Q: What does RPBE//r2SCAN+rVV10 give for the reaction Hf(C2H5)3* + Cl* → Hf vacancy + HfCl(C2H5)3(g) at a top Hf atom (originally bonded to 4 O and 3 Cl) on Cl-terminated (-111) surface of monoclinic HfO2 with 9.2 Cl atoms per nm² (cell area 1.31 nm²) (remark: not checked against measurements; includes the strain of a crowded layer; may include a rearrangement of the surface)?
A: The desorption energy of the etching product is -0.47 eV.